- α-Al2O3, La-La pair (La(Al)–La(Al)), charge +1, spin 1/2, about C1 symmetry, nucleus: La with 10 O at 2.15 to 3.01 Å, part of the defect, 4.11 Å from the atom with the most spin: DD-PBE0 on HSE06 geometries net spin on the atom (in its Voronoi cell) 0.027 electrons
- diamond cubic Si (Fd-3m), Ga on Si's site next to interstitial Mn, charge 0, spin 2, about Cs symmetry, nucleus: Si with 4 Si at 2.33 to 2.42 Å and 1 Mn at 2.49 Å, 2.49 Å from the atom with the most spin, mean of 2 alike: PBEsol on HSE06 geometries net spin on the atom (in its Voronoi cell) 0.074 electrons